Crystal & Space group & System & Functional & Remark & Result \\
\hline
the C11b WSi2(110) / 7 atomic planes of N-terminated rock-salt TaN(111) / C11b WSi2(110) junction & - & listed from the bottom up, matched at 3:7:3 surface cells, strained by up to 3.4%, each crystal's close-packed rows turned from the last one's by 19° then 19° & r2SCAN + Landauer transport & this method missed its lab check on sharp joins of pure metals; an idealized interface; sensitive to the Fermi level; a layer is distorted or partly rebuilt; sensitive to the cell, as the crystal has few channels & area-normalized resistance 40.3 fΩ m²; conductance per area from the Landauer formula 0.02090 ×10¹⁵ S/m² \\
ordered Ga₀.₂₅Al₀.₇₅P & P4̄3m, cubic & iridium substitutional on aluminum (Ir(Al)), ordered alloy & r2SCAN meta-GGA & - & QTAIM charge of the Ir atom with the defect in the +2 charge state -0.14 e; QTAIM charge of the Ir atom with the defect in the +1 charge state -0.13 e \\